Calculated properties

Calculations on the recoil ejection of Mo from the surface of bare Mo(100) (kick along the outward normal to the Mo atom, which has 9 Mo-Mo bonds to the surface and is outermost, 0.79 nm² cell at 0 K) with r2SCAN meta-GGA yield an average Mo-Mo bond length to the surface before the kick of 2.92 Å, a QTAIM charge of the kicked Mo atom prior to the kick of -0.09 e and a pre-recoil average Bader net charge of the molybdenum atoms bonded to it of -0.02 e.